compound; space group; case; functional; remark; formation energy [eV]
Rb2OsF6; No. 164; neutral Cu interstitial, supercell size: 27 atoms, reference: pure elements; r2SCAN+rVV10; doubtful: the cell's symmetry or starting geometry may have kept it from a lower structure; 2.3